## TaNb3Co8 in P3m1, spins ferromagnetic
LDA results
remark: doubtful: it includes the strain energy of another functional's geometry
heat of formation: -0.26 eV per atom

## titanium molybdenum tantalum telluride (TiMo2TaTe8) in Pmm2
LDA results
density of states within about 0.4 eV of the Fermi energy: 0.480 states/eV per atom